Computed values

With PBEsol, we obtain for a (110)-oriented half-Heusler FeNbSb surface (8.3 Å slab) a work function of 4.26 eV.